CoGa3 in P42/mnm, #136 / r2SCAN / G-modulus 71 GPa / elastic modulus 176 GPa
AlCrO2(OH)2 in Pm, #6 / r2SCAN+U / G-modulus 133 GPa / elastic modulus 321 GPa
Ba2NiO3 in Immm, #71 / r2SCAN+U / G-modulus 39 GPa / elastic modulus 101 GPa
BaZn2Se3 in Pmn21 / r2SCAN+rVV10 / G-modulus 19 GPa / elastic modulus 50 GPa
Be3GePN5 in P21 / r2SCAN / G-modulus 177 GPa / elastic modulus 418 GPa
Th4CHS in Imma, #74 / r2SCAN / G-modulus 35 GPa / elastic modulus 92 GPa
Na2BiSbSe4 in Cm / r2SCAN / G-modulus 22 GPa / elastic modulus 53 GPa
Ti2NbCN2 in P63mc / r2SCAN / G-modulus 195 GPa / elastic modulus 480 GPa
Cu26OTe20 in Pm / r2SCAN / G-modulus 19 GPa / elastic modulus 51 GPa
ScZrN2 in R-3m, #166 / r2SCAN / G-modulus 174 GPa / elastic modulus 419 GPa
BaNd2PdO5 in P4/mbm, #127 / r2SCAN / G-modulus 60 GPa / elastic modulus 158 GPa
LiCuSe in F-43m, #216 / r2SCAN / G-modulus 34 GPa / elastic modulus 87 GPa
ordered BeSe0.5S0.5 in I-42d, #122 / r2SCAN+rVV10 / G-modulus 63 GPa / elastic modulus 154 GPa
HfCuSi in I4/mmm / r2SCAN / G-modulus 103 GPa / elastic modulus 254 GPa
ordered Cs0.5Rb0.5LaSiO4 in P21, #4 / r2SCAN / G-modulus 34 GPa / elastic modulus 89 GPa
Nb6SiSb in F4132 / r2SCAN / G-modulus 83 GPa / elastic modulus 216 GPa